HSE06 on r²SCAN geometries gives O on an interstitial site at the Frank sessile partial dislocation of interstitial type in cubic Si (silicon) (space group Fd-3m, No. 227) (Burgers vector 1/3⟨111⟩, line along ⟨110⟩, fault plane (111), core structure: 5/7 ring, with every atom fourfold, one defect per 15.4 Å of line) (remark: not checked against measurements) a most stable charge state (at the core, Fermi level at mid-gap) of 0.00 e and a most stable charge state (in the bulk, Fermi level at mid-gap) of 0.00 e.

r²SCAN-D4//ωB97X-D3(BJ) gives the gas-phase atomization of BiS to Bi + S (remark: not checked against measurements) a bond dissociation energy at 0 K of 3.38 eV.

PBEsol ΔSCF on r²SCAN geometries gives an added O atom (bonded to 1 Ti at 1.80 Å and 2 Hf at 2.17 to 2.24 Å; 1.8 Å into the amorphous HfO2 from the electrode's outer plane) at interstitial O (1.8 Å into the amorphous HfO2 from the electrode's outer plane) in a stack of amorphous HfO2 between TiN(001) electrodes with 5.2 more O per nm² (remark: atoms' shifts narrowly missed their lab check; one small model of the interface; the stack has a lower, rebuilt form; includes a wider rearrangement of the stack; atoms move off their sites; the oxide's binding energies are probably too high) a core-level O 1s binding energy (from the Fermi level, calibrated to one measured line) of 529.93 eV.

r²SCAN+rVV10 predicts that a free-standing (011) slab of polar orthorhombic (Pca21) Hf0.5Zr0.5O2 with 8 cation layers (polar along c, Hf and Zr ordered in alternate layers, after adsorption of 1 NH3 on each face of the 37 Å² cell) (remark: not checked against measurements; it may have no barrier to the lower form; only metastable) has a mean cation Bader charge in cation layer 1 (counted from the polarization's positive face) of 2.60 e, a mean cation Bader charge in cation layer 2 (counted from the polarization's positive face) of 2.67 e, a mean cation Bader charge in cation layer 3 (counted from the polarization's positive face) of 2.66 e, a mean cation Bader charge in cation layer 4 (counted from the polarization's positive face) of 2.67 e, a mean cation Bader charge in cation layer 5 (counted from the polarization's positive face) of 2.67 e and a mean cation Bader charge in cation layer 6 (counted from the polarization's positive face) of 2.67 e.

scalar-relativistic PBE0 predicts that a pair of neutral Mg and V atoms in vacuum (head-on impact, CM-frame energies, lowest electronic state obtained) (remark: not checked against measurements) has a distance of closest approach (at 1 eV) of 2.091 Å, a distance of closest approach (at 3 eV) of 1.832 Å, a distance of closest approach (at 10 eV) of 1.476 Å, a distance of closest approach (at 30 eV) of 1.182 Å, a distance of closest approach (at 100 eV) of 0.899 Å and a distance of closest approach (at 300 eV) of 0.630 Å.

RPBE on rescaled r²SCAN geometries gives a free-standing 0.57 nm diameter [100] nanowire of WSi2 (space group I4/mmm) (6 atoms per repeat, as W2Si4, 300 K, current along the wire) (remark: not checked against measurements; partly reconstructed from the ideal cut; very sensitive to the Fermi level) a ballistic conductance (Fermi level shifted by -0.2 eV) of 3.06 G₀, a ballistic conductance (Fermi level shifted by -0.1 eV) of 2.80 G₀, a ballistic conductance (Fermi level shifted by +0.1 eV) of 1.75 G₀ and a ballistic conductance (Fermi level shifted by +0.2 eV) of 3.98 G₀.

transition-state theory on r²SCAN+rVV10 gives the reaction MoO2Cl2 → MoO2Cl* + Cl* at a full inhibitor layer of butanethiol (bound by BuSH → C4H9S* + H*; 0.8 per nm²) on clean amorphous HfO2 (A = 1.19 nm², P = 10 Pa) (remark: not checked against measurements; an unconfirmed saddle; one patch of a glass that a learned potential made; the product can fall back, so it assumes a further step that takes 1 s; with estimated vibrations) a log10 of the net rate per site in s⁻¹, ignoring competing reactions (250 °C) of -0.1, a log10 of the net rate per site in s⁻¹, ignoring competing reactions (400 °C) of 0.2 and a log10 of the net rate per site in s⁻¹, ignoring competing reactions (550 °C) of 0.3.

r²SCAN gives the 13 O atoms (those within 4 Å of the defect) at interstitial H (charge -1; as H on metal; nearest metals Ga at 1.6 Å, In at 2.7 Å, Ga at 2.7 Å, Ga at 2.9 Å and Zn at 2.9 Å) in low-density amorphous InGaZnO4 (5.24 g/cm³) (remark: not checked against measurements; a learned potential made the glass; usually not the lowest form at this charge; without the cell's charged background, about 0.2 eV higher per unit of positive charge) a mean initial-state O 1s binding-energy shift (relative to the same atoms without the defect) of -0.19 eV.